LaY3V4O16 (C222)
functional: r2SCAN meta-GGA
bulk modulus: 132 GPa

ThCF (C2/m)
functional: r2SCAN meta-GGA
bulk modulus: 114 GPa